triclinic Hg4Mg2S5Se (P1, #1)
functional: r²SCAN
energy of formation: -0.68 eV per atom

cubic GaRhRuZr (F-43m, #216)
functional: PET-OMat-S (machine-learned potential)
longitudinal speed of sound in a polycrystal: 5.600 km/s
transverse speed of sound in a polycrystal: 3.036 km/s
elastic Debye temperature: 403.0 K

hexagonal At2Sn (P63mc, #186), two-dimensional (2D) nanosheet, number of layers: 1
functional: HSE
computed smallest direct gap: 2.607 eV
hole mass (harmonic mean over directions): 0.725 m_e

CaCo4As2, (100) film, about 14 Å thick (on the ordered crystal's own axes), with P for the outermost As
functional: r²SCAN
remark: doubtful
work function: 4.56 eV

monoclinic CGeSi2(010) (C2/m, #12), film 5.3 angstroms in thickness
functional: LDA
remark: doubtful: it includes the strain energy of another functional's geometry
surface energy: 1.10 J/m²

V3W5 (P4/mmm), neutral W vacancy (next to 5 V and 9 W), 32-atom cell
functional: HSE
density of states within about 0.4 eV of the Fermi level: 0.576 states/eV per atom

hexagonal N2SSbTi4(11-20) (P-6m2, #187), film 7.9 angstroms in thickness
functional: BLYP
work function: 3.26 eV

cubic Co2GaGe (Fm-3m, #225), neutral V_Ga, vs. pure elements, 32 atoms/cell
functional: PET-OMat-S (machine-learned potential)
defect formation energy: 0.71 eV

tetragonal Co2Ti2Y(100) (I4/mmm, #139), film 4.1 angstroms in thickness
functional: HISS
remark: doubtful: it includes the strain energy of another functional's geometry
surface energy: 1.61 J/m²

monoclinic GaInPSb(010) (Cm, #8), film 8.5 angstroms in thickness
functional: HSE
electron affinity: 3.67 eV

orthorhombic Al2Ni2Ru3Ti3(010) (Amm2, #38), film 4.1 angstroms in thickness
functional: r²SCAN
density of states within about 0.2 eV of the Fermi level: 0.653 states/eV per atom

HfSnS2Se2 (P3m1), Ta substituting for Sn (next to 6 Se), 1 in 8
functional: r²SCAN+rVV10
remark: doubtful: the moment doesn't fit the electron count, so bands are partly filled on this k-mesh
net spin moment of the cell: 0.557 μB
largest spin moment on one atom: 0.212 μB